K3UF7 [I41/a] by r²SCAN+U -> 3p-projected electron count per K site in the occupied bands 6.0, mean energy of the filled potassium 3p states measured from the valence band edge -12.91 eV, 6d-projected electron count per U site in the occupied bands 1.2, mean energy of the filled uranium 6d states measured from the valence band edge -5.42 eV, 5f-projected electron count per U site in the occupied bands 2.6, mean energy of the filled uranium 5f states measured from the valence band edge -1.10 eV
Y2SnAs [R-3m, rhombohedral], Mössbauer signal from 119Sn nuclei by r²SCAN+rVV10 -> Sn isomer shift relative to CaSnO3 or SnO2 2.12 mm/s, QS(Sn) 2.22 mm/s, Sn-site Vzz -26.8 ×10²¹ V/m², Sn quadrupolar asymmetry parameter ηQ 0.00
PtTeBr2 [P-1] by r²SCAN+rVV10 -> electron effective mass 0.44 m0
Ta2IrSe6 [C2/m, monoclinic] by r²SCAN+rVV10 -> mean atomic volume 22 A^3/atom
AgSnAsS4 [Imma, orthorhombic] by HSE06 hybrid DFT -> theoretical band-gap energy 1.0 eV
La8Ir3Te4S [R-3m, rhombohedral] by r²SCAN+rVV10 -> mean imaginary part of the interband dielectric function from 800 to 2500 nm 8.9
Fe7Ga [I4/mmm, tetragonal] by r2SCAN meta-GGA -> saturation magnetic polarisation Js 2.18 T, spin polarization at the Fermi level -35 %
K2Ga4O7 [P-31m, trigonal] by HSE06 hybrid DFT -> theoretical minimum vertical gap between the valence and conduction bands 4.93 eV, theoretical band-gap energy (incl. SOC) 4.89 eV
AgRuSbO6 [C2/c, monoclinic] by r2SCAN meta-GGA -> K/μ 2.51, speed of sound (longitudinal) 4.99 km/s, shear wave velocity 2.55 km/s, mean sound velocity vm 2.85 km/s, Debye temperature 366 K, theoretical minimum κL 1.0 W m-1 K-1
SrPuNbO6 [P-31c, trigonal] by r2SCAN meta-GGA -> magnitude of the Pu spin magnetic moment with spin-orbit coupling 2.54 μ_B
Fr2RbTlBr6 [Fm-3m, cubic] by HSE06 hybrid DFT -> theoretical minimum vertical gap between the valence and conduction bands 2.75 eV, theoretical band-gap energy (incl. SOC) 2.63 eV, theoretical smallest same-k valence-to-conduction gap with SOC 2.65 eV
CsNa2GaF6 [R3, rhombohedral] by r2SCAN meta-GGA -> electron effective mass 0.55 m0